First-principles data

| formula | symmetry | case | theory | result | experiment |
|---|---|---|---|---|---|
| MgP₄ (magnesium tetraphosphide) | P2₁/c | at a pressure of 2.5 GPa | r²SCAN | calculated smallest direct gap 0.798 eV | - |
| 15R-zinc sulphide | - | ε_[11̄00] = -4.5%, uniaxial | HSE06 | calculated band gap 3.30 eV | unstrained ZnS (sphalerite, F-43m): band gap 3.54 eV (298 K) |